DFT results

| Compound | Space group | System | Method | COOH adsorption energy (BEEF-vdW) [eV] | HCOO adsorption energy (BEEF-vdW) [eV] | BEEF-vdW adsorption energy difference (COOH minus HCOO) [eV] |
|---|---|---|---|---|---|---|
| cobalt aluminum silicide (Co2AlSi2) | P-3m1 | (0001) face, slab: large | BEEF-vdW, on RPBE's structures | -0.88 | -1.20 | 0.31 |
| AuSb2 | Pa-3 | (100) surface, slab: large | BEEF-vdW, on RPBE's structures | -0.04 | -0.60 | 0.56 |